Simulation summary

rock-salt ScSe (space group Fm-3m), +0.75% biaxial strain in the (110) plane by r2SCAN meta-GGA (remark: without LO-TO splitting) → highest Γ-point phonon frequency 237 cm⁻¹
ordered Sn0.75Ge0.25O2 (space group P-4m2), -1% biaxial strain in the (110) plane by DFT (PBEsol) (remark: without LO-TO splitting) → highest Γ-point phonon frequency 766 cm⁻¹
Ca2CuP2Pd (space group P-6m2) by MACE-MPA-0 (machine-learned potential) (remark: without LO-TO splitting) → highest Γ-point phonon frequency 284 cm⁻¹
AcZn2VN4 (space group I-42m), +2% uniaxial strain along [001], other dimensions held by r2SCAN meta-GGA (remark: without LO-TO splitting) → highest Γ-point phonon frequency 784 cm⁻¹
B19 WIr (space group Pmma), -0.75% biaxial strain in the (100) plane by DFT (PBEsol) (remark: without LO-TO splitting) → highest Γ-point phonon frequency 196 cm⁻¹
Al3CuGaInO8 (space group R3m), -1.5% biaxial strain in the (0001) plane, other dimensions held by PET-MAD-S 1.6 (machine-learned potential) (remark: without LO-TO splitting) → highest Γ-point phonon frequency 796 cm⁻¹
GeSc2Se6Si (space group R3), -4.5% biaxial strain in the (0001) plane, other dimensions held by HSE06+D3(BJ) (remark: without LO-TO splitting) → highest Γ-point phonon frequency 488 cm⁻¹
CrIr3 (space group Pm-3m), +1% uniaxial strain along [111] by DFT (PBEsol) (remark: without LO-TO splitting) → highest Γ-point phonon frequency 190 cm⁻¹